Calculated properties

With r2SCAN+rVV10, we obtain for the band of the umbrella of CH3 bonded to Si (12 modes per cell) on trimethylsilylated α-cristobalite SiO2(101) (2.4 OSiMe3/nm², 2.4 OH/nm²) (cell area 1.6 nm²) (remark: such values missed their lab check in r2SCAN+rVV10; one of several forms of this termination) a harmonic wavenumber of the band's lowest mode of 1257 cm-1, a harmonic wavenumber of the band's highest mode of 1280 cm-1, a harmonic wavenumber (as seen by a field normal to the surface) of 1271 cm-1 and a harmonic wavenumber (as seen by a field parallel to the surface) of 1263 cm-1.